Simulation summary

| Crystal | Symmetry | Functional | E_form [eV atom⁻¹] | measured |
|---|---|---|---|---|
| AcAsO3 | P21/m | r²SCAN | -2.7 | - |
| Na₃BiS₄ | P-42₁c, tetragonal | r2SCAN+rVV10 | -0.8 | - |
| BaAgSb | P4/nmm, tetragonal | r2SCAN+rVV10 | -0.8 | - |
| CsKTl₂Cl₄ | I4mm, tetragonal | r2SCAN+rVV10 | -1.7 | - |
| Rh₇Si₆Te₈ | P2₁/c, monoclinic | r2SCAN+rVV10 | -0.5 | - |
| TlBiCl₆ | C2, monoclinic | optB86b-vdW | -1.0 | - |
| Cs2SnCl4 | Fmm2 | r2SCAN+rVV10 | -1.9 | - |
| CaRh2Si2 | I4/mmm | r2SCAN+rVV10 | -1.0 | - |
| LaCoAl₄ | Pmma, orthorhombic | r²SCAN | -0.5 | - |
| beta-Ti₆Sn₅ | - | LDA | -0.5 | - |
| La₂MgSnO₆ | R-3, rhombohedral | r²SCAN | -3.1 | - |
| BaGa2GeSe6 | P1 | r2SCAN+rVV10 | -1.0 | - |
| Co₁₅Ir₈B₆ | Fm-3m, cubic | r²SCAN | -0.1 | - |
| CsHg | R-3m | r²SCAN | -0.2 | - |
| ordered CsTe₀.₅Se₁.₅ | Pnma, orthorhombic | r2SCAN+rVV10 | -0.8 | - |
| AuSe | P2/m | r2SCAN+D4 | -0.1 | AuSe (α, C2/m): formation enthalpy = -0.0412 eV/atom (298 K) |